Relaxed structures from a DFT study of interstitial Cu at the perfect basal screw dislocation in GaN (P63mc)

They can include metastable forms and reference structures, such as a clean host or a free molecule. Learned potentials proposed many of the starting structures, and made any amorphous part.

The defect in the dipole's cell (CuGa288N288, charge +1), relaxed in r2SCAN:
577
Lattice="16.6421 -15.5336 1.5917 16.5744 15.5336 -1.592 0 0 12.7345" pbc="T T T"
N 23.262 7.477 -0.678
Ga 10.371 8.062 -0.622
N 12.212 7.439 -0.474
Ga 21.424 8.116 -0.515
N 21.435 10.061 -0.494
Ga 12.229 10.642 -0.48
N 21.418 4.894 -0.415
Ga 12.22 5.49 -0.419
N 17.74 7.46 -0.411
Ga 15.9 8.089 -0.401
N 15.906 10.038 -0.4
Ga 17.743 10.684 -0.396
Ga 21.385 2.947 -0.256
N 15.904 4.862 -0.32
Ga 17.735 5.512 -0.332
N 17.743 12.633 -0.319
Ga 15.907 13.264 -0.291
N 12.202 2.26 -0.191
N 17.723 2.275 -0.154
Ga 15.888 2.913 -0.157
N 15.932 -0.319 0.124
Ga 17.757 0.328 0.092
N 21.456 -0.317 0.175
Ga 12.239 0.315 0.175
N 3.858 2.278 0.212
Ga 29.742 2.912 0.217
N 17.771 -2.902 0.312
Ga 15.929 -2.27 0.292
Ga 23.241 0.366 0.315
N 12.246 -2.919 0.387
Ga 21.471 -2.276 0.411
N 10.43 -0.323 0.375
Ga 10.414 -2.266 0.532
N 26.027 2.234 0.452
Ga 7.606 2.901 0.561
N 7.609 4.851 0.612
N 10.402 -5.495 0.656
Ga 23.309 -4.868 0.666
N 23.303 -2.913 0.651
Ga 26.047 5.513 0.66
Ga 6.702 -4.836 0.939
Ga 24.201 8.109 0.891
N 27.027 -5.52 0.951
N 6.693 -2.884 0.966
Ga 24.219 2.918 1.028
N 24.215 4.865 0.976
Ga 9.441 5.479 0.965
N 9.43 7.431 0.953
Ga 27.061 -2.334 1.099
N 20.499 7.471 1.089
Ga 13.141 8.073 1.126
N 13.151 10.021 1.117
Ga 20.506 10.69 1.115
N 28.889 -2.944 1.218
Ga 4.857 -2.263 1.177
N 9.39 2.247 1.239
N 13.147 4.853 1.195
Ga 20.491 5.526 1.181
N 14.98 7.447 1.191
Ga 18.66 8.101 1.175
N 18.668 10.049 1.186
Ga 14.987 10.667 1.195
Ga 6.646 0.354 1.321
N 18.66 4.874 1.265
Ga 14.98 5.497 1.259
N 14.994 12.616 1.287
Ga 18.666 13.272 1.281
N 27.143 -0.394 1.37
N 4.84 -0.314 1.394
N 14.966 2.267 1.449
N 20.46 2.276 1.365
Ga 13.132 2.906 1.391
Ga 18.635 2.925 1.419
N 32.543 -0.319 1.465
Ga 1.156 0.331 1.486
Ga 28.921 0.316 1.465
N 14.997 -13.265 1.737
N 18.684 -0.318 1.711
Ga 14.998 0.319 1.698
Ga 20.499 0.34 1.718
Ga 18.677 -12.61 1.759
N 13.175 -0.325 1.781
N 28.825 2.258 1.813
Ga 4.792 2.927 1.844
N 18.692 -10.66 1.917
Ga 15.011 -10.031 1.931
N 15.008 -2.911 1.899
Ga 18.69 -2.269 1.897
N 13.173 -10.676 2.003
Ga 20.53 -10.022 2.001
N 15.004 -8.082 1.997
Ga 18.69 -7.44 2.009
N 18.696 -5.489 1.995
Ga 15.007 -4.86 1.992
N 20.53 -2.902 1.998
Ga 13.17 -2.273 1.951
Ga 9.444 0.319 1.958
N 6.588 2.246 2.028
Ga 27.003 2.914 2.018
N 20.53 -8.073 2.094
Ga 13.165 -7.445 2.069
N 13.17 -5.498 2.077
Ga 20.534 -4.858 2.066
N 24.337 -0.318 2.054
N 9.46 -8.076 2.249
N 9.465 -2.901 2.166
Ga 24.262 -2.267 2.245
N 26.992 4.855 2.208
Ga 6.659 5.482 2.194
Ga 24.235 -7.465 2.303
N 24.245 -5.51 2.273
Ga 9.474 -4.849 2.261
N 7.634 -5.477 2.511
Ga 26.083 -4.889 2.526
Ga 7.643 -2.25 2.548
N 23.267 7.454 2.498
N 26.076 -2.939 2.626
N 10.386 4.846 2.597
Ga 23.267 5.505 2.579
Ga 10.37 8.062 2.557
N 23.197 2.244 2.724
N 12.21 7.438 2.708
Ga 21.43 8.104 2.665
N 21.438 10.053 2.689
Ga 12.22 10.649 2.7
N 3.927 -2.894 2.769
Ga 29.804 -2.287 2.839
N 7.688 -0.307 2.76
Ga 10.374 2.902 2.829
N 21.427 4.882 2.766
Ga 12.218 5.488 2.763
N 17.74 7.458 2.772
Ga 15.901 8.087 2.783
N 15.91 10.036 2.784
Ga 17.746 10.682 2.788
Ga 26.065 0.307 2.9
Ga 21.396 2.934 2.912
N 15.902 4.861 2.863
Ga 17.734 5.511 2.85
N 17.748 12.631 2.865
Ga 15.915 13.262 2.893
N 29.828 -0.338 3.029
Ga 3.907 0.344 3.035
N 12.201 2.259 2.992
N 17.717 2.273 3.029
Ga 15.884 2.913 3.026
N 2.084 -0.312 3.052
Ga 31.641 0.321 3.087
N 17.756 -13.257 3.33
Ga 15.926 -12.618 3.344
N 15.923 -0.321 3.308
Ga 17.745 0.327 3.274
N 21.445 -0.322 3.358
Ga 12.238 0.315 3.358
Ga 23.245 0.354 3.427
N 3.859 2.279 3.397
Ga 29.757 2.912 3.41
N 15.933 -10.669 3.509
Ga 17.77 -10.025 3.515
N 17.766 -2.905 3.496
Ga 15.926 -2.271 3.476
N 21.458 -10.657 3.595
Ga 12.253 -10.031 3.622
N 17.768 -8.076 3.595
Ga 15.927 -7.444 3.588
N 15.931 -5.494 3.586
Ga 17.768 -4.857 3.578
N 12.246 -2.918 3.571
Ga 21.46 -2.279 3.589
N 10.429 -0.323 3.559
N 26.005 2.236 3.593
N 12.237 -8.084 3.669
Ga 21.461 -7.448 3.7
N 21.466 -5.494 3.675
Ga 12.244 -4.863 3.675
Ga 10.414 -2.265 3.716
Ga 7.607 2.903 3.746
Ga 10.399 -7.441 3.824
N 10.404 -5.493 3.841
Ga 23.305 -4.864 3.835
N 23.295 -2.907 3.81
N 7.61 4.854 3.797
Ga 26.051 5.5 3.834
N 23.297 -8.098 3.872
N 27.023 -5.521 4.125
Ga 6.702 -4.835 4.124
Ga 9.442 5.482 4.149
N 9.431 7.437 4.137
Ga 24.202 8.099 4.066
N 6.693 -2.884 4.151
Ga 27.038 -2.295 4.243
Ga 24.216 2.917 4.184
N 24.216 4.86 4.156
N 20.5 7.467 4.269
Ga 13.139 8.072 4.305
N 13.15 10.019 4.293
Ga 20.508 10.688 4.297
N 28.867 -2.934 4.396
Ga 4.858 -2.262 4.361
N 27.07 -0.35 4.424
N 9.391 2.248 4.424
N 13.144 4.855 4.379
N 18.66 4.874 4.447
Ga 14.978 5.498 4.441
Ga 20.494 5.522 4.356
N 14.979 7.447 4.374
Ga 18.661 8.1 4.357
N 18.669 10.048 4.371
Ga 14.987 10.666 4.376
Ga 6.647 0.355 4.504
N 20.459 2.277 4.539
N 14.993 12.616 4.465
Ga 18.667 13.272 4.466
N 4.841 -0.313 4.579
Ga 28.876 0.307 4.619
N 14.961 2.267 4.631
Ga 13.129 2.908 4.575
Ga 18.633 2.926 4.596
N 32.562 -0.322 4.655
Ga 1.166 0.332 4.674
N 15.011 -13.265 4.927
Ga 18.679 -12.61 4.944
N 18.673 -0.319 4.892
Ga 14.991 0.319 4.881
Ga 20.484 0.342 4.883
N 13.171 -0.325 4.965
N 28.813 2.252 4.989
Ga 4.793 2.929 5.029
N 18.693 -10.66 5.102
Ga 15.015 -10.031 5.117
N 15.007 -2.912 5.084
Ga 13.169 -2.273 5.136
Ga 18.684 -2.271 5.079
N 24.315 -0.334 5.144
Ga 9.445 0.32 5.142
N 13.178 -10.677 5.19
Ga 20.53 -10.022 5.185
N 15.006 -8.082 5.182
Ga 18.69 -7.441 5.193
N 18.693 -5.49 5.179
Ga 15.007 -4.861 5.177
Ga 20.532 -4.861 5.248
N 20.524 -2.905 5.18
N 6.589 2.247 5.213
Ga 26.991 2.905 5.177
N 20.53 -8.073 5.278
Ga 13.166 -7.448 5.253
N 13.17 -5.5 5.262
N 9.463 -8.086 5.429
N 24.239 -5.51 5.448
Ga 9.473 -4.849 5.445
N 9.465 -2.901 5.35
Ga 24.248 -2.282 5.402
N 26.989 4.845 5.387
Ga 6.66 5.488 5.379
Ga 24.233 -7.466 5.482
N 7.635 -5.483 5.692
Ga 26.078 -4.894 5.692
Ga 7.643 -2.248 5.732
N 23.266 7.459 5.676
Ga 10.367 8.074 5.741
N 26.066 -2.944 5.774
N 10.386 4.849 5.781
Ga 23.265 5.513 5.751
Ga 21.429 8.108 5.845
N 7.689 -0.306 5.944
N 23.189 2.255 5.881
N 21.424 4.887 5.948
Ga 12.217 5.493 5.948
N 12.208 7.445 5.892
N 21.438 10.055 5.872
Ga 12.231 10.636 5.882
N 3.928 -2.895 5.952
Ga 29.805 -2.287 6.009
Ga 26.052 0.308 5.962
Ga 10.375 2.905 6.014
N 15.899 4.862 6.045
Ga 17.73 5.513 6.03
N 17.738 7.46 5.954
Ga 15.898 8.089 5.965
N 15.906 10.037 5.967
Ga 17.744 10.683 5.97
N 17.743 12.632 6.048
Ga 21.385 2.944 6.085
Ga 15.908 13.264 6.075
N 2.087 -0.313 6.241
N 29.82 -0.337 6.181
Ga 3.908 0.345 6.221
N 12.202 2.261 6.178
N 17.709 2.273 6.206
Ga 15.878 2.914 6.207
Ga 31.636 0.321 6.258
N 17.76 -13.257 6.517
Ga 15.93 -12.616 6.533
N 15.915 -0.322 6.491
N 21.428 -0.318 6.529
Ga 12.239 0.316 6.543
Ga 17.732 0.327 6.452
Ga 23.215 0.366 6.484
N 3.861 2.28 6.582
Ga 29.739 2.909 6.59
N 15.935 -10.668 6.696
Ga 17.771 -10.024 6.701
N 17.766 -2.906 6.682
Ga 15.924 -2.272 6.66
N 10.43 -0.322 6.744
N 21.46 -10.653 6.78
Ga 12.25 -10.036 6.805
N 17.768 -8.074 6.78
Ga 15.927 -7.444 6.774
N 15.931 -5.494 6.771
Ga 17.768 -4.858 6.762
N 12.246 -2.918 6.755
Ga 21.451 -2.279 6.768
N 25.988 2.21 6.759
N 12.236 -8.088 6.853
Ga 21.459 -7.448 6.885
N 21.462 -5.494 6.86
Ga 12.244 -4.864 6.859
Ga 10.414 -2.265 6.9
Ga 7.607 2.904 6.93
Ga 10.399 -7.444 7.005
N 10.404 -5.495 7.024
Ga 23.3 -4.873 7.011
N 23.284 -2.917 6.976
N 7.61 4.855 6.98
Ga 26.052 5.5 7.015
N 23.299 -8.088 7.058
Ga 24.202 8.104 7.246
N 27.017 -5.5 7.309
Ga 6.702 -4.836 7.305
N 6.694 -2.884 7.333
Ga 24.21 2.945 7.334
N 24.212 4.88 7.331
Ga 9.441 5.486 7.332
N 9.429 7.442 7.318
Ga 27.059 -2.372 7.365
N 27.122 -0.42 7.447
N 20.496 7.478 7.449
Ga 4.859 -2.263 7.545
Ga 20.48 5.538 7.53
Ga 13.14 8.072 7.492
Ga 18.656 8.105 7.539
N 13.15 10.02 7.482
Ga 20.506 10.69 7.479
N 28.885 -2.953 7.571
N 9.39 2.249 7.608
N 13.145 4.857 7.562
N 18.652 4.878 7.627
Ga 14.98 5.499 7.626
N 14.98 7.448 7.558
N 18.666 10.052 7.554
Ga 14.986 10.669 7.56
N 14.986 12.619 7.649
Ga 18.664 13.272 7.648
Ga 6.647 0.355 7.689
N 20.438 2.283 7.709
N 4.842 -0.313 7.763
N 32.547 -0.32 7.836
Ga 28.898 0.307 7.776
N 14.965 2.268 7.818
Ga 13.131 2.909 7.76
Ga 18.613 2.932 7.773
Ga 1.158 0.331 7.857
Ga 20.447 0.351 8.044
N 14.999 -13.266 8.109
Ga 18.68 -12.609 8.13
N 18.657 -0.321 8.07
Ga 14.995 0.32 8.069
N 13.174 -0.324 8.151
N 28.788 2.24 8.171
Ga 4.794 2.929 8.213
N 18.694 -10.659 8.287
Ga 15.01 -10.033 8.301
N 15.008 -2.911 8.27
Ga 13.169 -2.273 8.32
Ga 18.685 -2.273 8.266
N 24.278 -0.369 8.25
Ga 9.446 0.32 8.326
N 13.173 -10.682 8.375
Ga 20.531 -10.02 8.371
N 15.003 -8.083 8.366
Ga 13.163 -7.45 8.438
Ga 18.691 -7.438 8.378
N 13.169 -5.502 8.446
N 18.697 -5.485 8.365
Ga 15.006 -4.861 8.361
Ga 20.536 -4.855 8.436
N 20.534 -2.895 8.372
N 6.59 2.247 8.396
Ga 26.952 2.87 8.367
N 20.531 -8.07 8.465
N 9.465 -2.901 8.533
N 9.463 -8.085 8.611
N 24.243 -5.483 8.638
Ga 9.474 -4.849 8.628
Ga 24.21 -2.317 8.58
N 26.98 4.83 8.567
Ga 6.661 5.49 8.561
Ga 24.235 -7.45 8.67
N 7.636 -5.481 8.874
Ga 26.084 -4.865 8.888
Ga 7.643 -2.25 8.915
Ga 23.245 5.537 8.922
N 23.26 7.475 8.855
Ga 10.369 8.072 8.921
N 26.077 -2.876 8.963
Ga 26.122 -0.08 8.965
N 23.147 2.375 9
N 10.386 4.85 8.963
Ga 21.423 8.113 9.029
N 3.926 -2.894 9.135
N 7.69 -0.307 9.128
N 21.402 4.919 9.126
Ga 12.218 5.492 9.132
N 12.208 7.443 9.076
N 17.74 7.462 9.139
N 21.434 10.06 9.056
Ga 12.227 10.648 9.067
Ga 29.794 -2.286 9.195
Ga 10.375 2.905 9.197
N 15.903 4.863 9.231
Ga 17.734 5.515 9.218
Ga 15.899 8.09 9.15
N 15.906 10.039 9.151
Ga 17.743 10.685 9.154
N 17.741 12.634 9.231
Ga 21.326 2.991 9.252
Ga 15.905 13.265 9.258
N 2.082 -0.312 9.423
N 29.793 -0.335 9.366
Ga 3.905 0.344 9.403
Ga 31.619 0.32 9.442
Ga 23.095 0.501 9.427
N 12.202 2.261 9.361
N 17.721 2.276 9.398
Ga 15.885 2.914 9.395
Ga 17.749 0.33 9.649
N 17.755 -13.257 9.699
Ga 15.923 -12.618 9.715
N 15.927 -0.319 9.679
N 21.419 -0.301 9.688
Ga 12.239 0.316 9.727
Ga 15.927 -2.269 9.845
N 3.859 2.279 9.764
Ga 29.729 2.91 9.771
N 15.932 -10.67 9.88
Ga 17.769 -10.024 9.884
Ga 17.77 -4.854 9.948
N 12.246 -2.918 9.939
N 17.77 -2.901 9.869
N 10.43 -0.322 9.927
N 21.461 -10.653 9.963
Ga 12.238 -10.041 9.988
N 12.232 -8.09 10.036
N 17.768 -8.074 9.963
Ga 15.927 -7.444 9.957
N 15.933 -5.493 9.955
N 21.473 -5.483 10.045
Ga 12.243 -4.864 10.042
Ga 21.47 -2.265 9.962
N 25.931 2.432 10.009
Ga 21.463 -7.442 10.069
Ga 10.414 -2.265 10.084
Ga 7.607 2.904 10.112
N 23.301 -8.086 10.239
Ga 10.396 -7.444 10.189
N 10.403 -5.495 10.208
Ga 23.31 -4.853 10.216
N 23.314 -2.877 10.204
N 7.61 4.855 10.163
Ga 26.04 5.492 10.196
Ga 24.198 8.099 10.435
N 27.021 -5.504 10.486
Ga 6.701 -4.838 10.489
N 6.693 -2.885 10.517
N 24.168 4.942 10.527
Ga 9.442 5.485 10.515
N 9.432 7.441 10.501
Ga 27.054 -2.315 10.642
Ga 24.081 3.043 10.556
N 20.499 7.481 10.64
Ga 4.857 -2.263 10.727
N 27.055 -0.357 10.746
Cu 25.073 0.889 10.704
N 13.147 4.855 10.745
Ga 20.487 5.54 10.734
N 14.98 7.448 10.741
Ga 13.14 8.073 10.676
Ga 18.657 8.106 10.725
N 13.148 10.021 10.664
N 18.666 10.053 10.737
Ga 14.984 10.67 10.745
Ga 20.505 10.692 10.664
N 28.879 -2.938 10.762
N 9.39 2.248 10.79
N 18.659 4.878 10.815
Ga 14.981 5.498 10.81
N 14.987 12.621 10.835
Ga 18.663 13.273 10.832
N 4.84 -0.314 10.946
Ga 6.646 0.355 10.871
N 20.472 2.294 10.907
Ga 13.132 2.908 10.943
N 32.54 -0.319 11.016
Ga 1.153 0.331 11.038
Ga 28.856 0.322 10.968
N 14.966 2.268 11.002
Ga 18.636 2.929 10.969
N 14.989 -13.266 11.29
Ga 18.678 -12.609 11.311
N 13.176 -0.324 11.334
N 18.701 -0.309 11.26
Ga 14.997 0.32 11.253
Ga 20.519 0.36 11.267
Ga 18.695 -2.263 11.449
N 28.785 2.262 11.356
Ga 4.793 2.928 11.395
N 18.694 -10.659 11.469
Ga 15.007 -10.032 11.483
N 15.003 -8.082 11.548
N 18.7 -5.485 11.547
Ga 15.006 -4.86 11.544
N 15.008 -2.91 11.452
Ga 13.17 -2.273 11.503
Ga 9.445 0.32 11.509
N 13.168 -10.678 11.556
Ga 20.531 -10.02 11.553
N 20.532 -8.07 11.645
Ga 13.163 -7.447 11.618
Ga 18.692 -7.438 11.561
N 13.17 -5.5 11.628
Ga 20.538 -4.853 11.619
N 20.539 -2.892 11.55
N 6.589 2.246 11.578
Ga 26.972 2.95 11.584
N 9.464 -2.902 11.717
Ga 6.66 5.486 11.744
N 9.459 -8.088 11.793
N 24.248 -5.496 11.825
Ga 9.472 -4.85 11.812
Ga 24.293 -2.317 11.834
N 26.98 4.882 11.768
Ga 24.235 -7.456 11.853
N 24.473 -0.411 11.884
N 7.633 -5.483 12.06
Ga 26.099 -4.898 12.082
Ga 7.642 -2.25 12.098
N 10.387 4.847 12.146
N 26.115 -2.954 12.186
Ga 23.249 5.539 12.151
N 3.925 -2.892 12.319
N 7.689 -0.307 12.311
N 23.181 2.263 12.301
Ga 29.796 -2.28 12.384
Ga 10.375 2.903 12.38
N 2.08 -0.312 12.604
N 29.785 -0.326 12.552
Ga 3.904 0.343 12.586
Ga 31.617 0.321 12.625
Ga 26.167 0.262 12.665
N 17.753 -13.257 12.88
Ga 15.922 -12.618 12.894
N 15.931 -10.669 13.06
N 21.459 -10.655 13.145
Ga 17.769 -10.025 13.066
N 17.768 -8.075 13.145
Ga 15.927 -7.443 13.139
N 15.933 -5.493 13.137
Ga 17.77 -4.854 13.129
Ga 12.247 -10.025 13.173
N 12.236 -8.079 13.219
N 21.469 -5.491 13.227
Ga 12.242 -4.865 13.225
Ga 21.461 -7.446 13.252
N 23.3 -8.093 13.422
Ga 10.394 -7.445 13.371
